| Crystal | Symmetry | System | Method | Result |
|---|---|---|---|---|
| HfTi$_2$N$_3$ | P$\bar{3}$m1 | point defect Sn$_{\mathrm{Hf}}$, substituted fraction x = 1/4 | GGA-PBE | density of electronic states g(E) within roughly 0.4 eV on either side of the Fermi level 0.384 states/eV per atom |
| HfZrTi$_2$N$_4$ | P$\bar{1}$ | point defect Mo$_{\mathrm{Ti}}$, substituted fraction x = 1/8 | r²SCAN | density of electronic states g(E) within roughly 0.4 eV on either side of the Fermi level 0.375 states/eV per atom |
| GeSi3C3Sn | P3m1 | - | r²SCAN | density of electronic states g(E) within roughly 0.4 eV on either side of the Fermi level 0.103 states/eV per atom |
| Si$_7$C$_3$ | Cm | neutral point defect Vac$_{\mathrm{Si}}$ (site 7 of 7), 30 atoms/cell | PBE+D3 | density of electronic states g(E) within roughly 0.4 eV on either side of the Fermi level 0.180 states/eV per atom |
| ordered Mg$_{0.5}$Cd$_{0.5}$ | P3m1 | at a (0001) biaxial strain of +1.5% | GGA-PBE | density of electronic states g(E) within roughly 0.4 eV on either side of the Fermi level 0.375 states/eV per atom |
| ordered Ge$_{0.2}$Sn$_{0.8}$ | C2/m | point defect Al$_{\mathrm{Sn}}$ (site 3 of 4), substituted fraction x = 1/24 | GGA-PBEsol | density of electronic states g(E) within roughly 0.4 eV on either side of the Fermi level 0.142 states/eV per atom |
| Ge2SiC | R3m | P substituting for Si, 1 in 7 | GFN1-xTB (tight binding) | density of electronic states g(E) within roughly 0.4 eV on either side of the Fermi level 0.152 states/eV per atom |
| Ba$_2$HfTaO$_6$ | P4/mmm | point defect N$_{\mathrm{O}}$ (next to 2 Ta), 16.7% N doping | LDA | density of electronic states g(E) within roughly 0.4 eV on either side of the Fermi level 0.000 states/eV per atom |
| AlB2-type HfB$_2$ | - | - | GGA-PBE | density of electronic states g(E) within roughly 0.4 eV on either side of the Fermi level 0.095 states/eV per atom |
| Ti7NbN8 | C2/m | neutral Ti vacancy (site 2 of 4), 32-atom cell | r²SCAN | density of electronic states g(E) within roughly 0.4 eV on either side of the Fermi level 0.370 states/eV per atom |
| ZrPtSe$_3$Te | P3m1 | point defect S$_{\mathrm{Te}}$, substituted fraction x = 1/4 | PBE+D3(BJ) | density of electronic states g(E) within roughly 0.4 eV on either side of the Fermi level 0.234 states/eV per atom |
| RhCo$_2$ | P3m1 | - | GGA-PBEsol | density of electronic states g(E) within roughly 0.4 eV on either side of the Fermi level 1.176 states/eV per atom; spin polarization P close to the Fermi level -18.07 %; maximum site-projected spin moment 1.824 Bohr magnetons |
| PtCuAl4 | R-3m | neutral Cu interstitial, 24-atom cell | SCAN | density of electronic states g(E) within roughly 0.4 eV on either side of the Fermi level 0.308 states/eV per atom |
| ordered Si$_{0.5}$Ge$_{0.25}$Sn$_{0.25}$ | P3m1 | - | r²SCAN | density of electronic states g(E) within roughly 0.4 eV on either side of the Fermi level 0.050 states/eV per atom |
| HfZr$_3$TiN$_5$ | R3m | point defect Nb$_{\mathrm{Hf}}$, substituted fraction x = 1/4 | r²SCAN | density of electronic states g(E) within roughly 0.4 eV on either side of the Fermi level 0.338 states/eV per atom |
| YAg$_4$In | F$\bar{4}$3m | - | GGA-PBEsol | density of electronic states g(E) within roughly 0.4 eV on either side of the Fermi level 0.146 states/eV per atom |